First-principles data

| Crystal | Space group | Case | Theory | Remark | Result |
|---|---|---|---|---|---|
| LaAu2ZnAl2 | P-3m1 | (11-20) surface, 8.8 Å film | DFT-HSE06 | doubtful: it includes the strain energy of another functional's geometry | surface energy 1.1 J/m² |
| TiTa₂Ge₃Si₃ | C2, monoclinic | (001) facet, 13.3-Å-thick slab | DFT-r2SCAN | - | surface energy 2.3 J/m² |
| PtAgCu₂ | P4/mmm, tetragonal | Li-for-Ag substitution, sublattice concentration 1/8 | DFT-PBEsol | - | density of states within about 0.4 eV of the Fermi level 0.430 states/eV per atom |
| Fr5HF4 | I4/m | - | r2SCAN+D4+SOC | - | formation energy -2.3 eV per atom |
| Mg2SiO4 | Fd-3m | Ta substituting for Mg, 1 in 8 | DFT-PBEsol | doubtful: two programs disagree under PBEsol | largest spin moment on one atom 0.662 μB |
| LaFeF₆ | Fm3̄m, cubic | - | PBEsol+U+SOC | - | largest spin moment on one atom 4.447 μB; largest orbital moment on one atom, in size 0.010 μB |
| YScIn₂N₄ | P4mm, tetragonal | - | DFT-PBEsol | - | formation energy -0.9 eV per atom |
| HfZr₃Pt₄Pd₈ | I4/mmm, tetragonal | - | DFT-PBEsol | - | density of states within about 0.4 eV of the Fermi level 0.458 states/eV per atom; energy of mixing from HfPtPd2 and ZrPtPd2 in the P4/mmm structure 0.807 meV/atom |
| SrPtIn | - | (001)-oriented film, approximately 14 Å thick, indexed in the unit cell of the ordered structure | HISS | - | density of states within about 0.2 eV of the Fermi level 0.407 states/eV per atom |
| V3B3C | Cmcm | (001) surface, 4.4 Å film | DFT-r2SCAN | - | mean distance to the nearest neighbour 1.887 Å; distance between the film's outermost nuclei 3.018 Å; shortest distance between two atoms 1.699 Å |
| Ca₂NbNi₃As₄ | C222, orthorhombic | - | TM | - | density of states within about 0.4 eV of the Fermi level 0.498 states/eV per atom |
| wurtz-stannite MgCu₂SiS₄ | - | Ga-for-Mg substitution, sublattice concentration 1/4 | PBEsol+U | - | net spin moment of the cell 0.923 μB; largest spin moment on one atom 0.244 μB |
| Sc₄AgCu₂Ga | R3̄m, rhombohedral | - | DFT-HSE06 | - | calculated band gap 0.0 eV |
| Au₇GaSn₂Sb₂ | I4/mmm, tetragonal | - | SOGGA | - | density of states within about 0.4 eV of the Fermi level 0.447 states/eV per atom |
| Sc₃AsTe₂ | C2/c, monoclinic | neutral antisite Te on the Sc sublattice (site 2 of 2), pure-element reservoirs, 36-atom supercell | DFT-r2SCAN | - | formation energy 3.0 eV |
| PdAg₅ | Cmmm, orthorhombic | (100) facet, 8.1-Å-thick slab | DFT-HSE06 | doubtful: it includes the strain energy of another functional's geometry | surface energy 0.9 J/m² |
| TiW₄Si₁₀ | I4/mmm, tetragonal | Cr-for-W substitution (site 1 of 2), 12.5% Cr doping | DFT (LDA) | - | density of states within about 0.4 eV of the Fermi level 0.215 states/eV per atom |
| PbGeI₄ | C2/m, monoclinic | two-dimensional (2D) nanosheet, 1L | HISS+SOC | - | electron affinity 4.0 eV |
| LaHfNbN₃ | P2₁/m, monoclinic | (100) facet, 5.6-Å-thick slab | HSE03 | - | calculated band gap 0.0 eV |
| Sr3Sc4O9 | R3 | Y substituting for Sr (site 3 of 3), 1 in 6 | SevenNet-l3i5 (machine-learned potential) | - | substitution energy -0.3 eV |
| MgLa3Ce3Sn | P-4m2 | - | PET-OMat-S (machine-learned potential) | doubtful: the cell and its end members may not have kept one structure | energy of mixing from MgLa6Sn and MgCe6Sn in the P4/mmm structure 45.49 meV/atom |
| LaYMg₆ | P4/mmm, tetragonal | - | SevenNet-0 (machine-learned potential) | - | formation energy -0.1 eV per atom |
| NaO | P6₃/mmc, hexagonal | (112̄0) facet, 3.7-Å-thick slab | HISS | - | calculated band gap 3.2 eV |
| La2RuZn3 | R-3m | neutral Zn vacancy, 24-atom cell | DFT-r2SCAN | - | density of states within about 0.4 eV of the Fermi level 0.744 states/eV per atom |